DFT results

Compound; Symmetry; Theory; Average QTAIM atomic volume of Co [Å^3]; Average QTAIM atomic volume of H [Å^3]; Average QTAIM atomic volume of C [Å^3]; Average QTAIM atomic volume of O [Å^3]
C6H8CoO4; P2/c, monoclinic; r2SCAN+rVV10; 11.2; 6.6; 7.3; 15.9